Crystal & Functional & Remark & E$_{seg}$ relative to the same defect in bulk RuAl (negative = bound) [eV] \\
\hline
diffusion of the interstitial H along the Σ9 (221)[1-10] symmetric tilt grain boundary in CsCl-type RuAl & r2SCAN & not checked against measurements & -0.44 \\